HSE06 gives Sr4Br3ClI4 [P1] (remark: doubtful: it includes the strain energy of another functional's geometry) a mixing energy relative to SrBrI and SrClI in the C2/m structure of 4.509 meV atom⁻¹.